{"formula": "TaPd2Au", "sg": "Pmmm", "case": "197Au Mössbauer spectrum", "xc": "r2SCAN meta-GGA", "Mössbauer quadrupole splitting of gold [mm/s]": 1.01, "Vzz at the Au nucleus [×10²¹ V/m²]": 9.54, "Au quadrupolar asymmetry parameter ηQ": 0.01}
{"formula": "Sr2AuN", "sg": "R3m", "case": "197Au Mössbauer spectrum", "xc": "r2SCAN meta-GGA", "Mössbauer quadrupole splitting of gold [mm/s]": 0.74, "Vzz at the Au nucleus [×10²¹ V/m²]": 7.00, "Au quadrupolar asymmetry parameter ηQ": 0.00}
{"formula": "Zr2IrSi", "sg": "P2_1/m", "case": "193Ir Mössbauer spectrum", "xc": "r2SCAN meta-GGA", "Mössbauer quadrupole splitting of iridium [mm/s]": 2.19, "Vzz at the Ir nucleus [×10²¹ V/m²]": 13.9, "Ir quadrupolar asymmetry parameter ηQ": 0.32}
{"formula": "NaAu(SO4)2", "sg": "P2_1/c", "case": "197Au Mössbauer spectrum", "xc": "r2SCAN meta-GGA", "Mössbauer quadrupole splitting of gold [mm/s]": -0.98, "Vzz at the Au nucleus [×10²¹ V/m²]": -8.72, "Au quadrupolar asymmetry parameter ηQ": 0.61}
{"formula": "Nb3IrN", "sg": "Cmcm", "case": "193Ir Mössbauer spectrum", "xc": "r2SCAN meta-GGA", "Mössbauer quadrupole splitting of iridium [mm/s]": 4.65, "Vzz at the Ir nucleus [×10²¹ V/m²]": 28.4, "Ir quadrupolar asymmetry parameter ηQ": 0.62}
{"formula": "Ba3Au2Sb2", "sg": "C2/m", "case": "197Au Mössbauer spectrum", "xc": "r2SCAN+rVV10", "Mössbauer quadrupole splitting of gold [mm/s]": 4.21, "Vzz at the Au nucleus [×10²¹ V/m²]": 39.7, "Au quadrupolar asymmetry parameter ηQ": 0.06}
{"formula": "AuIn2Te4", "sg": "P3m1", "case": "197Au Mössbauer spectrum", "xc": "r2SCAN+rVV10", "Mössbauer quadrupole splitting of gold [mm/s]": -0.06, "Vzz at the Au nucleus [×10²¹ V/m²]": -0.60, "Au quadrupolar asymmetry parameter ηQ": 0.00}
{"formula": "Nb5Ir", "sg": "Cmmm", "case": "193Ir Mössbauer spectrum", "xc": "r2SCAN meta-GGA", "Mössbauer quadrupole splitting of iridium [mm/s]": 1.42, "Vzz at the Ir nucleus [×10²¹ V/m²]": 8.49, "Ir quadrupolar asymmetry parameter ηQ": 0.73}
{"formula": "Ir2Cu3Zn4", "sg": "C2/m", "case": "193Ir Mössbauer spectrum", "xc": "r2SCAN meta-GGA", "Mössbauer quadrupole splitting of iridium [mm/s]": -1.65, "Vzz at the Ir nucleus [×10²¹ V/m²]": -9.75, "Ir quadrupolar asymmetry parameter ηQ": 0.77}
{"formula": "Rh6Ir2Pt", "sg": "C2/m", "case": "193Ir Mössbauer spectrum", "xc": "r2SCAN meta-GGA", "Mössbauer quadrupole splitting of iridium [mm/s]": -0.11, "Vzz at the Ir nucleus [×10²¹ V/m²]": -0.69, "Ir quadrupolar asymmetry parameter ηQ": 0.64}
{"formula": "Bi2PdIrO8", "sg": "P2/m", "case": "193Ir Mössbauer spectrum", "xc": "r2SCAN meta-GGA", "Mössbauer quadrupole splitting of iridium [mm/s]": 1.69, "Vzz at the Ir nucleus [×10²¹ V/m²]": 10.7, "Ir quadrupolar asymmetry parameter ηQ": 0.41}
{"formula": "BaAu2SnSe4", "sg": "Ama2", "case": "197Au Mössbauer spectrum", "xc": "r2SCAN+rVV10", "Mössbauer quadrupole splitting of gold [mm/s]": -3.40, "Vzz at the Au nucleus [×10²¹ V/m²]": -29.9, "Au quadrupolar asymmetry parameter ηQ": 0.66}
{"formula": "CaAuGa", "sg": "Imm2", "case": "197Au Mössbauer spectrum", "xc": "r2SCAN meta-GGA", "Mössbauer quadrupole splitting of gold [mm/s]": 3.11, "Vzz at the Au nucleus [×10²¹ V/m²]": 29.1, "Au quadrupolar asymmetry parameter ηQ": 0.23}
{"formula": "Zn2AuTe3", "sg": "Cc", "case": "197Au Mössbauer spectrum", "xc": "r2SCAN+rVV10", "Mössbauer quadrupole splitting of gold [mm/s]": 1.00, "Vzz at the Au nucleus [×10²¹ V/m²]": 9.35, "Au quadrupolar asymmetry parameter ηQ": 0.22}
{"formula": "La2Au2Sn", "sg": "Immm", "case": "197Au Mössbauer spectrum", "xc": "r2SCAN meta-GGA", "Mössbauer quadrupole splitting of gold [mm/s]": 2.36, "Vzz at the Au nucleus [×10²¹ V/m²]": 22.2, "Au quadrupolar asymmetry parameter ηQ": 0.18}
{"formula": "Zr4Rh3Au", "sg": "Imm2", "case": "197Au Mössbauer spectrum", "xc": "r2SCAN meta-GGA", "Mössbauer quadrupole splitting of gold [mm/s]": 2.69, "Vzz at the Au nucleus [×10²¹ V/m²]": 25.4, "Au quadrupolar asymmetry parameter ηQ": 0.02}
{"formula": "AuSn", "sg": "I4/mmm", "case": "197Au Mössbauer spectrum", "xc": "r2SCAN meta-GGA", "Mössbauer quadrupole splitting of gold [mm/s]": -0.56, "Vzz at the Au nucleus [×10²¹ V/m²]": -5.14, "Au quadrupolar asymmetry parameter ηQ": 0.42}
{"formula": "Pd2AgAu", "sg": "I4/mmm", "case": "197Au Mössbauer spectrum", "xc": "r2SCAN meta-GGA", "Mössbauer quadrupole splitting of gold [mm/s]": -0.44, "Vzz at the Au nucleus [×10²¹ V/m²]": -4.13, "Au quadrupolar asymmetry parameter ηQ": 0.00}
{"formula": "Fr5AuO2Te", "sg": "P4/mmm", "case": "197Au Mössbauer spectrum", "xc": "r2SCAN+rVV10", "Mössbauer quadrupole splitting of gold [mm/s]": -6.50, "Vzz at the Au nucleus [×10²¹ V/m²]": -61.3, "Au quadrupolar asymmetry parameter ηQ": 0.00}
{"formula": "LiAuBr4", "sg": "P2_1/c", "case": "197Au Mössbauer spectrum", "xc": "r2SCAN+rVV10", "Mössbauer quadrupole splitting of gold [mm/s]": -0.35, "Vzz at the Au nucleus [×10²¹ V/m²]": -3.07, "Au quadrupolar asymmetry parameter ηQ": 0.62}
{"formula": "Mg6AgAu", "sg": "P-6m2", "case": "197Au Mössbauer spectrum", "xc": "r2SCAN meta-GGA", "Mössbauer quadrupole splitting of gold [mm/s]": -0.64, "Vzz at the Au nucleus [×10²¹ V/m²]": -6.05, "Au quadrupolar asymmetry parameter ηQ": 0.00}
{"formula": "Hf2Co2Ir2ZnAl", "sg": "P-4m2", "case": "193Ir Mössbauer spectrum", "xc": "r2SCAN meta-GGA", "Mössbauer quadrupole splitting of iridium [mm/s]": 0.24, "Vzz at the Ir nucleus [×10²¹ V/m²]": 1.41, "Ir quadrupolar asymmetry parameter ηQ": 0.84}
{"formula": "VRu2Ir", "sg": "Amm2", "case": "193Ir Mössbauer spectrum", "xc": "r2SCAN meta-GGA", "Mössbauer quadrupole splitting of iridium [mm/s]": -0.17, "Vzz at the Ir nucleus [×10²¹ V/m²]": -0.99, "Ir quadrupolar asymmetry parameter ηQ": 0.80}
{"formula": "FeIr2Cu", "sg": "C2/m", "case": "193Ir Mössbauer spectrum", "xc": "r2SCAN meta-GGA", "Mössbauer quadrupole splitting of iridium [mm/s]": 0.75, "Vzz at the Ir nucleus [×10²¹ V/m²]": 4.67, "Ir quadrupolar asymmetry parameter ηQ": 0.52}